Calculated properties

Q: What does LC-ωPBE-D3(BJ)/SMD//B3LYP-D4 with no outer waters give for the aqueous equilibrium [Pt(OH)4(H2O)2] + C5H8O2 ⇌ [Pt(C5H7O2)(OH)3(H2O)2] + H2O (ligand, in any protonation state: acetylacetonate) (remark: not checked against measurements, and ωB97M-V/SMD's mean absolute error on binding constants is 9.3 log units)?
A: The log K value for the reaction at 25 °C is 8.0.

Task: estimate the LC-ωPBE-D3(BJ)/SMD//B3LYP-D4 with no outer waters result for the exchange reaction H4SiO4 + [AsO2(H3SiO4)(OH)]⁻ ⇌ H2O + [AsO2(H3SiO4)2]⁻ in aq. solution (ligand, in any protonation state: silicate) (remark: not checked against measurements, and ωB97M-V/SMD's mean absolute error on binding constants is 9.3 log units).
Answer: log K value for the reaction at 25 °C -0.6

Q: What does PBE0-D3(BJ)/SMD//B3LYP-D4 with 12 explicit outer waters give for [Hf(HPO4)(OH)4(H2O)]²⁻ + H3PO4 ⇌ [Hf(HPO4)(H2PO4)(OH)3(H2O)]²⁻ + H2O in water (ligand, in any protonation state: phosphate) (remark: not checked against measurements, and ωB97M-V/SMD's mean absolute error on binding constants is 2.5 log units)?
A: The log K value for the reaction at 25 °C is 5.9.

Task: estimate the ωB97M-V/SMD//B3LYP-D4 with 12 explicit outer waters plus a DLPNO-CCSD(T) correction found without them result for the ligand exchange [Pt(OH)4(H2O)2] + C3H4O4 → [Pt(C3H2O4)(OH)2(H2O)2] + 2 H2O in water (ligand, in any protonation state: malonate) (remark: not checked against measurements, and ωB97M-V/SMD's mean absolute error on binding constants is 2.5 log units).
Answer: log K value for the reaction at 25 °C 10.1

Task: estimate the ωB97M-V/C-PCM//B3LYP-D4 with no outer waters result for the substitution step from [ReO3(OH)(H2O)] + C4H6O6 to [ReO3(C4H5O6)(H2O)] + H2O in water (ligand, in any protonation state: L-tartrate) (remark: not checked against measurements, and ωB97M-V/SMD's mean absolute error on binding constants is 9.3 log units).
Answer: log K value for the reaction at 25 °C -1.4

Task: estimate the DLPNO-CCSD(T)/CBS//B3LYP-D4 plus ωB97M-V/SMD solvation with no outer waters result for the formation of [ReO3(C3H3O4)(H2O)2] from [ReO3(OH)(H2O)] and C3H4O4 in aqueous solution (ligand, in any protonation state: malonate) (remark: not checked against measurements, and ωB97M-V/SMD's mean absolute error on binding constants is 9.3 log units).
Answer: log K value for the reaction at 25 °C -3.4

Task: estimate the ωB97M-V/SMD//B3LYP-D4 with no outer waters result for the substitution step from [MoO2(C6H5O2)2] + C6H6O2 to [MoO(C6H4O2)(C6H5O2)2] + H2O in water (ligand, in any protonation state: catecholate) (remark: not checked against measurements, and ωB97M-V/SMD's mean absolute error on binding constants is 9.3 log units).
Answer: log K value for the reaction at 25 °C -2.9 and standard Gibbs free energy change for the reaction at 25 °C 16.5 kJ mol⁻¹

Task: estimate the r²SCAN-D4/SMD//B3LYP-D4 with no outer waters result for the exchange reaction HF + [TaOF2(OH)2(H2O)]⁻ ⇌ H2O + [TaOF3(OH)(H2O)]⁻ in aq. solution (remark: not checked against measurements, and ωB97M-V/SMD's mean absolute error on binding constants is 9.3 log units).
Answer: log K value for the reaction at 25 °C 10.4

Task: estimate the r²SCAN-D4/SMD//B3LYP-D4 with 12 explicit outer waters result for the ligand exchange [Sb(H2PO4)(OH)2(H2O)2] + H3PO4 → [Sb(H2PO4)2(OH)(H2O)] + 2 H2O in water (ligand, in any protonation state: phosphate) (remark: not checked against measurements, and ωB97M-V/SMD's mean absolute error on binding constants is 2.5 log units).
Answer: log K value for the reaction at 25 °C 1.5

Q: What does LC-ωPBE-D3(BJ)/SMD//B3LYP-D4 with no outer waters give for the formation of [Ti(C4H3O5)(OH)3]²⁻ and 2 H2O from [TiO(OH)4]²⁻ and C4H6O5 in aqueous solution (ligand, in any protonation state: L-malate) (remark: not checked against measurements, and ωB97M-V/SMD's mean absolute error on binding constants is 9.3 log units)?
A: The log K value for the reaction at 25 °C is 25.6.

Q: What does r²SCAN-D4/SMD//B3LYP-D4 with 12 explicit outer waters give for the ligand exchange [Zr(C5H7O2)(OH)3(H2O)] + C5H8O2 → [Zr(C5H7O2)2(OH)2] + 2 H2O in water (ligand, in any protonation state: acetylacetonate) (remark: not checked against measurements, and ωB97M-V/SMD's mean absolute error on binding constants is 2.5 log units)?
A: The log K value for the reaction at 25 °C is 5.6.

Task: estimate the DLPNO-CCSD(T)/CBS//B3LYP-D4 plus ωB97M-V/SMD solvation with no outer waters result for the exchange reaction C2H5NO2 + [WO2(C2H4NO2)(OH)2]⁻ ⇌ H2O + [WO3(C2H4NO2)(C2H5NO2)]⁻ in aq. solution (ligand, in any protonation state: glycinate) (remark: not checked against measurements, and ωB97M-V/SMD's mean absolute error on binding constants is 9.3 log units).
Answer: log K value for the reaction at 25 °C -0.2

Q: What does ωB97M-V/C-PCM//B3LYP-D4 with no outer waters give for the formation of [Ge(C2H4O2)(OH)4]²⁻ and 2 H2O from [Ge(OH)6]²⁻ and C2H6O2 in aqueous solution (ligand, in any protonation state: ethylene glycol) (remark: not checked against measurements, and ωB97M-V/SMD's mean absolute error on binding constants is 9.3 log units)?
A: The log K value for the reaction at 25 °C is 3.8.

Q: What does ωB97M-V/C-PCM//B3LYP-D4 with no outer waters give for the ligand exchange [Hf(OH)4(H2O)2] + C6H9N3O2 → [Hf(C6H8N3O2)(OH)3(H2O)] + 2 H2O in water (ligand, in any protonation state: L-histidinate) (remark: not checked against measurements, and ωB97M-V/SMD's mean absolute error on binding constants is 9.3 log units)?
A: The log K value for the reaction at 25 °C is 10.2.

Q: What does PBE0-D3(BJ)/SMD//B3LYP-D4 with no outer waters give for the substitution step from [Hf(OH)4(H2O)2] + C8H6O4 to [Hf(C8H4O4)(OH)2(H2O)3] + H2O in water (ligand, in any protonation state: phthalate) (remark: not checked against measurements, and ωB97M-V/SMD's mean absolute error on binding constants is 9.3 log units)?
A: The log K value for the reaction at 25 °C is 7.0.

Q: What does ωB97M-V/C-PCM//B3LYP-D4 with no outer waters give for the solution equilibrium [WO4]^2- + C7H6O3 <=> [WO2(C7H4O3)(OH)2]^2- with water as the solvent (ligand, in any protonation state: salicylate) (remark: not checked against measurements, and ωB97M-V/SMD's mean absolute error on binding constants is 9.3 log units)?
A: The log K value for the reaction at 25 °C is 7.8.